Simulation summary

At the hybrid DFT (HSE06) level, the chlorine-carbon pair (Cl_O–C_Al) in sapphire (aluminum oxide) (remark: C_Al–Cl_O can rearrange into a lower defect) shows a pair binding energy for C_Al• + Cl_O• ⇌ (C_Al-Cl_O)•• (positive if bound) of 0.83 eV, a pair binding energy for C_Al× + Cl_O• ⇌ (C_Al-Cl_O)• (positive if bound) of 1.49 eV and a pair binding energy for C_Al′ + Cl_O• ⇌ (C_Al-Cl_O)× (positive if bound) of 1.81 eV.